When a Zn atom (bonded to 4 O; 3.60 Å from the defect) at interstitial H (charge +1; as a hydroxyl; nearest metals Zn at 2.4 Å, In at 2.5 Å, In at 2.7 Å, In at 2.7 Å and Zn at 3.6 Å) in low-density non-crystalline InGaZnO4 (mass density 5.24 g/cm³) is calculated with r²SCAN (remark: such values missed their lab check; a learned potential made the glass), the QCC C_Q for Zn-67 is -22.1 MHz and the η_Q is 0.38.